At the HSE06 level, the (0001) surface plane of Co (cobalt) (P6/mmm, hexagonal) (3.2 Å film) (remark: doubtful: the cells may be in different spin or electronic states, so their differences needn't come from the stated change) shows a density of states within about 0.2 eV of the Fermi level of 0.223 states/eV per atom, a spin polarisation near the Fermi level of 18.33 % and a largest spin moment on one atom of 2.288 μB.
According to HSE06, the (11-20) surface plane of Ta2TiSiC4 (P3m1, trigonal) (6.5 Å film) has a density of states within about 0.2 eV of the Fermi level of 0.242 states/eV per atom.